Calculated properties

## tetragonal Ruddlesden-Popper Sr₃Hf₂O₇
HSE06+D3 results
theoretical least direct gap: 5.48 eV
density: 7.06 g/cm³
energy above competing phases: 39 meV/atom